At the r2SCAN on HSE06 geometries level, a nearest-neighbor B_Si–C_Si pair in beta-Si3N4 [P63/m, No. 176] (charge +1, spin 1, about Cs symmetry, nucleus: C with 3 N at 1.37 to 1.39 Å, part of the defect, 2.85 Å from the atom with the most spin) shows a net spin within the atom's Voronoi cell of 0.003 electrons.
According to HSE06, the Ru_i defect in Si-I (charge -1, spin 1/2, about D2d symmetry, nucleus: Si with 4 Si at 2.31 to 2.38 Å and 1 Ru at 2.44 Å, 2.44 Å from the atom with the most spin, mean of 4 alike) has a net spin within the atom's Voronoi cell of 0.056 electrons, a s-projected spin magnetization within the atom's PAW sphere of 0.001 electrons, a spin-up minus spin-down p occupation in the atom's PAW sphere of 0.026 electrons and a d contribution to the site's PAW-sphere spin magnetisation of -0.001 electrons.